DFT results

[DFT-HSE06] Ga5PAs3Sb [Cm], (010) surface, 4.0 Å film: ionization energy = 5.61 eV
[HSE03] Hg₃STe₂(100) surface [Cmc2₁, #36], 13.4 Å thick film: ionization energy = 5.47 eV
[DFT-PBEsol] PbSO₃(010) surface [P2₁/m, #11], 10.6 Å thick film: ionization energy = 6.13 eV
[HISS] KAuCdS2 [P2/c], (010) surface, 10.7 Å film: ionization energy = 5.85 eV
[DFT-HSE06] LuCrO₄(110) surface [I4₁/amd, #141], 4.9 Å thick film: ionization energy = 7.07 eV
[DFT-r2SCAN] ordered PbSe₀.₈Te₀.₂(110) surface [I4/mmm, #139], 12.4 Å thick film: ionization energy = 4.51 eV
[MVS] TeSe₂ [C2/m, #12], 2D slab, 1L: ionization energy = 5.74 eV
[HISS] ordered Mg₀.₅Zn₀.₅O(100) surface [P4/nmm, #129], 6.0 Å thick film: ionization energy = 6.15 eV
[r2SCAN+D3(BJ)-ATM] Cu2ZnI4 [I-42m], (101) surface, 5.3 Å film: ionization energy = 5.45 eV
[DFT-PBEsol] BaLaNO(11-20) surface [R3m, #160], 5.7 Å thick film: ionization energy = 2.19 eV
[HSEsol+SOC] CdHg2Zn2S5 [R3m], (11-20) surface, 8.0 Å film: ionization energy = 6.47 eV
[r2SCAN+SOC] Ga₄AlP₃As₂(11-20) surface [R3m, #160], 3.9 Å thick film: ionization energy = 5.77 eV
[DFT-r2SCAN] Pb₇S₃Se₄(110) surface [C2/m, #12], 8.3 Å thick film: ionization energy = 4.94 eV
[DFT-r2SCAN] NaIO₃(100) surface [Pnma, #62], 12.8 Å thick film: ionization energy = 7.29 eV
[DFT-HSE06] GdTe₂(100) surface [P4/nmm, #129], 8.8 Å thick film: ionization energy = 5.26 eV
[DFT (LDA)] Ra2AsI [R-3m], (11-20) surface, 9.8 Å film: ionization energy = 3.27 eV